First-principles data

perovskite SrHfS3 (Pnma), substitutional Sc on the Sr site (Sc(Sr)), 1 of 8 replaced by r²SCAN (remark: doubtful) → ΔE_sub 1.58 eV